With r2SCAN+rVV10 with HSE06 band edges, we obtain for a Zn atom occupying a Mo lattice site in 2H-molybdenum ditelluride (P63/mmc) (remark: a charge may not be stable; a further charge may be stable) a max. stable charge state q of 2 e and a lowest stable defect charge state of -2 e.
With r²SCAN, we obtain for an In atom (neighbours O at 2.06, 2.06, 2.19 and 2.22 Å; H at 1.85 and 2.37 Å; nearest metal In at 3.12 Å; 1.85 Å from the defect) at an O vacancy holding two H (charge 0; as two H on metals; the missing O was bonded to 1 In, 1 Ga and 1 Zn; nearest metals Ga at 1.7 Å, Zn at 2.1 Å, In at 2.2 Å, Zn at 3.4 Å and Ga at 3.5 Å) in amorphous multicomponent oxide with In, Ga and Zn cations in a mole ratio of 2:1:2 (remark: such values missed their lab check, which had only other elements; a learned potential made the glass) a ¹¹⁵In C_Q of 388 MHz and an asymmetry parameter η of the electric field gradient tensor of 0.48.
With HSE06 on r2SCAN geometries, we obtain for an O atom (bonded to 2 In and 1 Zn; to 2 In and 2 Zn without the defect; 3.93 Å from the defect) at an O vacancy (charge 0; the missing O was bonded to 2 In and 1 Zn; nearest metals Zn at 1.6 Å, In at 1.7 Å, In at 1.8 Å, In at 3.3 Å and Zn at 3.6 Å) in amorphous In-Zn oxide (In:Zn = 1:2) (remark: such values missed their lab check; a learned potential made the glass) a nuclear quadrupole coupling constant C_Q of ¹⁷O of 4.34 MHz.
With r2SCAN molecular dynamics, we obtain for the recoil ejection of Mo from the surface of initially bare Mo(100), then modified (added S: 1.3 per nm²) (kick along the outward normal to the Mo atom, which has 9 Mo-Mo and 1 Mo-S bonds to the surface and lies 1.42 Å below the highest atom, 0.79 nm² cell at 0 K, one trajectory after a recoil of 7.485 eV) a restoring force on Mo at 14.84 fs of 3.73 eV/Å, a restoring force on Mo at 28.18 fs of 2.93 eV/Å, a restoring force on Mo at 46.5 fs of 2.18 eV/Å, a restoring force on Mo at 67.99 fs of 1.79 eV/Å, a restoring force on Mo at 93.04 fs of 1.42 eV/Å and a restoring force on Mo at 122.77 fs of 1.00 eV/Å.
Calculations on vacancy-mediated migration of Fe in zirconium disilicide (Cmcm) (on Zr's site, paired with a Zr vacancy, axes c < a < b, rich limits from the pure elements or spontaneous vacancy formation, competing phases ignored) with optB86b-vdW on r2SCAN geometries (remark: the same calculation in r2SCAN missed its lab check; may not be converged with the cell's size; diffusion in real samples may be far faster) yield a diffusion activation energy at the equilibrium vacancy concentration under Zr-rich conditions of 6.24 eV and a diffusion activation energy at the equilibrium vacancy concentration under Si-rich conditions of 4.23 eV.
With PBEsol, we obtain for Zn0.67Mg0.33O:S (wurtzite, 8.33% of anion sites substituted) (no applied stress, one SQS realization with cell contents Zn32Mg16O44S4) (remark: the same calculation in r2SCAN+rVV10 missed its lab check) an ε_∞,⊥ of 4.29 and an ε_zz^∞ (z ∥ c) of 4.43.
With HSE06 on r2SCAN geometries, we obtain for an O atom (bonded to 2 In and 1 Ga; 2.98 Å from the defect) at an O vacancy holding one H (charge -1; as H on metal; the missing O was bonded to 2 In and 2 Zn; nearest metals Zn at 1.7 Å, Zn at 2.0 Å, In at 2.1 Å, In at 2.1 Å and In at 3.1 Å) in amorphous In-Ga-Zn oxide (In:Ga:Zn = 1:1:2) (remark: such values missed their lab check; a learned potential made the glass; it may ionize in a larger cell; metals trap two of the electrons, and in HSE06 such forms are almost never as stable as charge +1) a nuclear quadrupole coupling constant C_Q of ¹⁷O of 6.09 MHz.
Calculations on the reaction CH3CHCH* → CH3CCH* + H* on Al/Cu-terminated θ-CuAl2(101) with optB88-vdW//rev-vdW-DF2 (remark: the same calculation in rev-vdW-DF2 missed its lab check) yield an activation energy (E_a) relative to the adsorbed reactant state of 1.25 eV.
Calculations on the gas-phase dissociation GaMe2(iPr-amd) → GaMe(iPr-amd) + CH3 (iPr-amd: N,N'-diisopropylacetamidinato) with PBE0-D3(BJ)//ωB97X-D3(BJ) (remark: not checked against measurements) yield a bond strength (BDE, 0 K) of 3.24 eV.
Calculations on a CuInP2S6-type monolayer of CuBiP2Se6 in its polar form (up-polarized, external out-of-plane field D/ε0, positive upward, fixed geometry) with r2SCAN+rVV10 (remark: not checked against measurements) yield an out-of-plane electronic polarizability per unit area divided by ε_0 (slope of potential step vs. field) of 5.61 angstrom.
With transition-state theory on r2SCAN+rVV10, we obtain for the etch step (*Ge)2(*GeH)GeF + H2O(g) → (*Ge)2GeF(OH) + *GeH2 (H2O breaking the Ge-Ge dimer bond) on Ge(100)-(2×1):H with one H per dimer atom (simulation cell of 1.28 nm²) (remark: this method missed its lab check on barriers) a log10(k/s⁻¹) for barrier crossing from the adsorbed state at 25 °C of -7.4, a log10(k/s⁻¹) for barrier crossing from the adsorbed state at 250 °C of 0.5 and a log10(k/s⁻¹) for barrier crossing from the adsorbed state at 600 °C of 4.7.
Calculations on one impact of a neutral 35 eV Ar atom on pristine Si0.5Ge0.5(100) in the p(2×2) asymmetric-dimer configuration (incidence along the surface normal, lateral distance 0.80 Å to an Ge atom at the top and 1.81 Å to an Ge atom 1.5 Å below the top, slab temperature 0 K) with RPBE on r2SCAN geometries (remark: not checked against measurements; not converged with the k-mesh; one trajectory, not a mean) yield an E(relaxed slab) + E(departed species at rest) − E(initial slab) − E(free projectile) of 3.23 eV.